FeCu2Pt2Pd4 (space group Imm2) by r2SCAN => magnetic moment 0.52 μB/atom
tetragonal MnN (space group I4/mmm, tetragonal), -2% biaxial strain parallel to (100) by PBEsol+SOC => magnetic moment 0.00 μB/atom
Co2Ir2NiAg (space group Amm2), spins parallel by optB88-vdW+SOC => magnetic moment 0.58 μB/atom
tetragonal WCr2PtC (space group P4/mmm, tetragonal), +1% biaxial strain parallel to (001) by LDA => magnetic moment 0.00 μB/atom
tetragonal TaTiCo4Al2 (space group P4/mmm, tetragonal) by LDA => magnetic moment 0.23 μB/atom
tetragonal Mn2FePtPd2 (space group P4mm, tetragonal), [110] axis strained uniaxially by -1.5% by r2SCAN (remark: not the ground state) => magnetic moment 2.11 μB/atom
cubic DyCuPb (space group F-43m, cubic) by r2SCAN => magnetic moment 1.62 μB/atom
tetragonal TiCo4Al3 (space group I4/mmm, tetragonal), at a pressure of 3 GPa by MGGAC => magnetic moment 0.17 μB/atom